At the r2SCAN level, CsCl-type InLa (Pm-3m) shows a volume of 31.0 Å³ per atom.